Simulation summary

r2SCAN gives titanium trisulphide (P2₁/m, #11) a maximum Gamma-point phonon wavenumber with the LO-TO correction of 573 cm-1.

r²SCANh predicts that silicon diphosphate (Pa-3, #205) has a maximum Gamma-point phonon wavenumber with the LO-TO correction of 1381 cm-1.